DFT results

Au2P2Se3S [Cm, No. 8] | HSE06+D3(BJ) (remark: doubtful: it includes the strain energy of another functional's geometry) | AuPS2–AuPSe2 mixing energy (Pm endmembers as reference) 16.36 meV/atom